## Ta$_3$Ge$_2$Si$_4$ in C2, No. 5, neutral Ge-on-Si antisite ($\mathrm{Ge_{Si}}$) (next to 2 Ge, 7 Si and 5 Ta), calculated in a cell of 27 atoms
DFT (PBE) results
mean outward NN displacement Δr around the defect: 0.016 Å
maximum host-atom displacement: 0.035 Å

## RuAl2 in I4/mmm, neutral Ru-on-Al antisite, 27-atom cell
DFT (PBE) results
mean outward NN displacement Δr around the defect: -0.009 Å
maximum host-atom displacement: 0.286 Å

## Sr2SeS in P4/nmm, neutral Sr vacancy (next to 1 S and 5 Se), 32-atom cell
DFT (PBE) results
mean outward NN displacement Δr around the defect: 0.032 Å
maximum host-atom displacement: 0.106 Å

## Pt3TeS3Se2 in Cm, neutral Se-on-S antisite (site 1 of 3), 27-atom cell
PBE+D3(BJ) results
mean outward NN displacement Δr around the defect: 0.027 Å
maximum host-atom displacement: 0.036 Å

## ScInAl2O6 in R3, neutral In vacancy, 40-atom cell
DFT (PBEsol) results
mean outward NN displacement Δr around the defect: 0.133 Å
maximum host-atom displacement: 0.183 Å

## InAl$_2$Sb$_3$ in P3m1, No. 156, neutral Al vacancy ($\mathrm{V_{Al}}$) (site 2 of 2), calculated in a cell of 24 atoms
DFT (PBEsol) results
mean outward NN displacement Δr around the defect: -0.284 Å
maximum host-atom displacement: 0.385 Å

## ordered Si$_{0.5}$Ge$_{0.5}$ in Cm, No. 8, neutral Si vacancy ($\mathrm{V_{Si}}$) (site 6 of 6), calculated in a cell of 36 atoms
DFT-LDA results
mean outward NN displacement Δr around the defect: -0.270 Å
maximum host-atom displacement: 0.387 Å

## IrPtAl$_2$ in P4/mmm, No. 123, neutral Al-on-Pt antisite ($\mathrm{Al_{Pt}}$), calculated in a cell of 32 atoms
DFT (PBE) results
mean outward NN displacement Δr around the defect: -0.008 Å
maximum host-atom displacement: 0.124 Å

## Ca$_2$PbO$_4$ in Pbam, No. 55, neutral Ca vacancy ($\mathrm{V_{Ca}}$), calculated in a cell of 28 atoms
r2SCAN meta-GGA results
mean outward NN displacement Δr around the defect: 0.167 Å
maximum host-atom displacement: 0.285 Å

## InAlN2 in P3m1, neutral Al vacancy, 36-atom cell
r2SCAN meta-GGA results
mean outward NN displacement Δr around the defect: 0.368 Å
maximum host-atom displacement: 0.403 Å

## Bi$_3$Sb$_5$ in R3m, No. 160, neutral Bi vacancy ($\mathrm{V_{Bi}}$), calculated in a cell of 32 atoms
DFT (PBE) results
mean outward NN displacement Δr around the defect: -0.664 Å
maximum host-atom displacement: 1.841 Å

## ordered Mg$_{0.25}$Zn$_{0.75}$O in P$\bar{4}$3m, No. 215, neutral Mg-on-Zn antisite ($\mathrm{Mg_{Zn}}$), calculated in a cell of 32 atoms
DFT (PBE) results
mean outward NN displacement Δr around the defect: -0.021 Å
maximum host-atom displacement: 0.024 Å

## InNa$_3$O$_2$ in Pmmm, No. 47, neutral O vacancy ($\mathrm{V_{O}}$) (next to 2 In and 4 Na), calculated in a cell of 24 atoms
r2SCAN meta-GGA results
mean outward NN displacement Δr around the defect: 0.098 Å
maximum host-atom displacement: 0.113 Å

## ScInO$_3$ in P6$_3$/mmc, No. 194, neutral Sc vacancy ($\mathrm{V_{Sc}}$), calculated in a cell of 30 atoms
DFT (PBEsol) results
mean outward NN displacement Δr around the defect: 0.048 Å
maximum host-atom displacement: 0.096 Å

## Ta$_2$NbN$_3$ in P$\bar{6}$, No. 174, neutral Nb-on-Ta antisite ($\mathrm{Nb_{Ta}}$) (3-fold site), calculated in a cell of 36 atoms
DFT (PBE) results
mean outward NN displacement Δr around the defect: 0.006 Å
maximum host-atom displacement: 0.006 Å

## MnCo$_4$Ni$_3$ in P$\bar{4}$m2, No. 115, neutral Ni-on-Mn antisite ($\mathrm{Ni_{Mn}}$), calculated in a cell of 32 atoms
DFT (PBEsol) results
mean outward NN displacement Δr around the defect: -0.020 Å
maximum host-atom displacement: 0.028 Å